| Formula | Space group | Case | Functional | Remark | Result |
|---|---|---|---|---|---|
| amorphous Si2N2O | - | reaction Si-N + H2O → Si-OH + H-N of one molecule with one Si-N bond, at one 1.75 Å bond picked as typical, with the attacked Si bonded to 4 N, and the leaving N to 3 Si at angles of 109° and 121° to the bond | r2SCAN on r2SCAN+rVV10 geometries | the same calculation in r2SCAN+rVV10 missed its lab check on reaction energies; a learned potential made the glass; the attacked bond doesn't fully break | reaction energy (from the free gas and the empty glass, negative if favourable) 1.35 eV |
| gaseous MgCl(OMe) | - | name: chloro(methoxo)magnesium | binary-encounter-Bethe (BEB) theory on Hartree-Fock orbitals with an ωB97M-V threshold | not checked against measurements | electron-impact ionization rate coefficient (Maxwellian electrons, kT = 2 eV) 2.8e-16 m³/s; electron-impact ionization rate coefficient (Maxwellian electrons, kT = 3 eV) 2.3e-15 m³/s; electron-impact ionization rate coefficient (Maxwellian electrons, kT = 5 eV) 1.5e-14 m³/s; electron-impact ionization rate coefficient (Maxwellian electrons, kT = 10 eV) 7.6e-14 m³/s |
| aqueous equilibrium [Ce(H2O)8]³⁺ + NH3 ⇌ [Ce(NH3)(H2O)8]³⁺ | - | - | r2SCAN-D4/SMD//B3LYP-D4 with no outer waters | the same calculation in ωB97M-V/SMD missed its lab check; the method's mean absolute error on like measurements is 8.8 log units; Ce's f orbital was held fixed, which can move it by several kJ/mol | log10 of the binding constant at 25 °C 0.7 |
| hydroxylated m-HfO2(-111) with 2.3 terminal and 2.3 bridging OH groups per nm² | - | band of the O-H stretch of hydrogen-bonded OH bonded to two Hf (the lower in wavenumber of 2 such; one mode per cell) at the reacting site after the step O-H* + HfI4 → O-HfI3* + HI, 1.3 nm² cell | r2SCAN+rVV10 | such values missed their lab check in r2SCAN+rVV10; the product may have lower forms; rough for a hydrogen-bonded group | anharmonic wavenumber (Morse estimate) 2642 cm-1 |
| 4H-SiC | P63mc | La migration by the interstitial mechanism, path: the lowest for long-range travel within one plane, charge +3 | HSE06 hybrid DFT | not checked against measurements | lowest principal value of the saddle's elastic dipole less the ground state's orientation average (positive if it expands the crystal) -18.3 eV; middle principal value of the saddle's elastic dipole less the ground state's orientation average (positive if it expands the crystal) -6.4 eV; highest principal value of the saddle's elastic dipole less the ground state's orientation average (positive if it expands the crystal) 15.0 eV |
| indium zinc oxide (amorphous, 1 In per 1 Zn) | - | In atom (neighbours O at 2.07, 2.11, 2.12, 2.17 and 2.32 Å; nearest metal Zn at 3.05 Å; 4.99 Å from the defect) at an O vacancy (charge +1; the missing O was bonded to 2 In and 1 Zn; nearest metals In at 2.0 Å, Zn at 2.1 Å, In at 2.2 Å, In at 3.1 Å and In at 3.3 Å) | LAK on r2SCAN geometries | not checked against measurements; a learned potential made the glass; it may ionize in a larger cell; the isotropic part lacks core polarization; this form is never the stable one in HSE06 | isotropic ¹¹⁵In hyperfine coupling 53.2 MHz; principal ¹¹⁵In hyperfine value (smallest in size) 51.1 MHz; principal ¹¹⁵In hyperfine value (middle in size) 51.5 MHz; principal ¹¹⁵In hyperfine value (largest in size) 57.0 MHz |
| Si-O bond breaking by acid hydrolysis (H3O⁺, aqueous) in the Si(CH3)2F-OSiH3 cluster model of a low-dielectric-constant organosilicate | - | 3 further explicit waters, etchant at 1 mol/L, associative path | ωB97M-V/C-PCM//B3LYP-D4 | this method missed its lab check; the change with temperature is unreliable; probably too high, as the hydronium must stay beside the bond | log10 of the Eyring rate per bond in s⁻¹ (80 °C, 1 mol/L of etchant) -2.9; log10 of the Eyring rate per bond in s⁻¹ (160 °C, 1 mol/L of etchant) -1.7 |
| dissociation of adsorbed SiI4 into SiI3* and I* on Si-terminated NbSi2(10-12) | - | - | r2SCAN+rVV10//rev-vdW-DF2 | not checked against measurements | reaction energy (each species adsorbed separately) -1.73 eV |
| gas-phase reaction Ti(C5Me5)(NEtMe)3 → Ti(C5Me5)(NEtMe)2 + NEtMe | - | - | ωB97M-V//PBE0-D3(BJ) | not checked against measurements | bond dissociation enthalpy at 298 K 251.5 kJ/mol; Gibbs energy of reaction at 298 K and 1 bar 180 kJ/mol; Gibbs energy of reaction at 500 K and 1 bar 133 kJ/mol; Gibbs energy of reaction at 700 K and 1 bar 88 kJ/mol |
| the gas-phase ligand exchange SiCl(CH3)3 + Si2H6 → SiHCl(CH3)2 + CH3SiH2SiH3 | - | - | PBE0-D3(BJ)//ωB97X-D3(BJ) | not checked against measurements | activation enthalpy at 298 K (from separated reactants, singlet path) 259.3 kJ/mol |
| Cu_Pt point defect in suspended monolayer 1T-PtSe2 | - | - | HSE06 hybrid DFT | a hybrid suits the metal reservoir poorly; a lower bound, as the guest's own compounds aren't counted; not checked against measurements | formation energy when neutral (Pt-rich, with Cu from fcc Cu) 2.51 eV; formation energy when neutral (Se-rich, with Cu from fcc Cu) 0.96 eV |
| α-cristobalite SiO2(101) with 4.9 single silanols per nm² | - | reaction O-SiH(NMe2)2* + H → O-SiH(NMe2)* + HNMe2 (ligand's removal by a hydrogen atom; following O-H* + SiH(NMe2)3 → O-SiH(NMe2)2* + HNMe2; the grafted Si is bonded to one O of the surface), 1.63 nm² cell | HSE06-D3(BJ)//r2SCAN+rVV10 | not checked against measurements; the saddle covers only part of the step | activation barrier (from the adsorbed state) 0.46 eV; transition-state energy (relative to the separated reactants) 0.46 eV; reverse barrier (from the adsorbed products) 0.06 eV; overall barrier (largest rise from any state to a later one, desorption included) 0.46 eV |
| electron-impact dissociative attachment of PH2(NCO) gas forming PH(NCO) and H⁻ | - | - | CCSD(T)//ωB97X-D3(BJ) | not checked against measurements | thermochemical threshold energy at 0 K 2.52 eV |
| indium zinc oxide (amorphous, 5 In per 1 Zn) | - | O atom (bonded to 3 In; 3.21 Å from the defect) at an O vacancy holding one H (charge +1; as H on metal; the missing O was bonded to 4 In; nearest metals In at 2.2 Å, In at 2.3 Å, In at 2.5 Å, In at 2.7 Å and Zn at 2.9 Å) | LAK on r2SCAN geometries | such values missed their lab check; a learned potential made the glass | quadrupole coupling C_Q of ¹⁷O 4.43 MHz |
| zinc-blende AlAs | F-43m | interstitial H, charge +1, no free-carrier scattering, 1e20 defects/cm³, 300 K, relaxation-time approximation | PBEsol (partly with r2SCAN force constants) + T-matrix and Boltzmann transport | the same calculation in r2SCAN missed its lab check on dopants that give free carriers; the defect's scattering is probably a little low; rough, as an atom is too loosely held to be harmonic | phonon frequency (below which 50% of the heat is carried) 2.9 THz; phonon mean free path (below which 50% of the heat is carried) 44 nm |
| indium gallium oxide (amorphous, 3 In per 1 Ga) | - | O atom (bonded to 3 In and 1 Ga; to 2 In and 1 Ga without the defect; 3.55 Å from the defect) at interstitial H (charge +1; as a hydroxyl; nearest metals In at 2.5 Å, In at 2.7 Å, In at 2.7 Å, In at 2.9 Å and In at 3.2 Å) | HSE06 on r2SCAN geometries | such values missed their lab check; a learned potential made the glass | quadrupole coupling C_Q of ¹⁷O 4.69 MHz |